Zn₂Sb₃As in P4₁ (temperature: 900, bands: hse06, carriers: electrons, doping: 19) was studied in AMSET without the carriers' screening of phonons (r2SCAN's bands fitted to HSE06's, with spin-orbit coupling), where its intrinsic electron–polar-phonon scattering rate at 900 K equals 25.1 per ps and its Seebeck coefficient calculated with AMSET at 900 K and an electron concentration of 10¹⁹ cm⁻³ equals -500 μV K⁻¹.